{"compound": "VNbO4", "space_group": "Cmmm", "system": "+2.4% [100] uniaxial strain", "method": "PBEsol", "longest Nb bond length in the first coordination shell [Å]": 2.030, "mean transverse normal strain [%]": -0.445}
{"compound": "NaCuSc2Te4", "space_group": "P4/mmm", "method": "PBE", "density of states within about 0.2 eV of the Fermi energy [states/eV per atom]": 0.281, "G_Hill [GPa]": 25.58, "Young's modulus (Voigt–Reuss–Hill average) [GPa]": 66.00, "stiffness matrix element C11 [GPa]": 102.2, "stiffness matrix element C12 [GPa]": 20.04, "stiffness matrix element C13 [GPa]": 28.81}
{"compound": "BaSrTi2O6", "space_group": "P4/mmm", "method": "AM05", "cell volume per atom [A^3/atom]": 12.3}
{"compound": "WMoO6", "system": "sheet", "method": "PBEsol", "remark": "doubtful", "ionisation energy [eV]": 8.73}
{"compound": "WMoS2Se2", "space_group": "P-6m2", "system": "+0.75% [1-100] uniaxial strain", "method": "GFN1-xTB (tight binding)", "hole effective mass mh* harmonically averaged over directions [m_0]": 1.035, "energy difference ΔE with respect to the unstrained lattice [meV per atom]": 0.496, "uniaxial stress (tension positive) [GPa]": 1.158}
{"compound": "CaPbTi2O5Te", "space_group": "Amm2", "method": "PBE", "wavenumber of the lowest-lying optical phonon at the Brillouin zone centre (negative if imaginary) [cm^-1]": 42.51}
{"compound": "fcc Pt", "system": "under an applied pressure of 8 GPa", "method": "LAK", "density of states within about 0.2 eV of the Fermi energy [states/eV per atom]": 1.765, "average band velocity magnitude at EF [10⁵ m/s]": 4.197}
{"compound": "cubic double perovskite Cs2InSbBr6", "system": "-3% equibiaxial strain in (111)", "method": "HSE06", "theoretical energy gap [eV]": 0.15}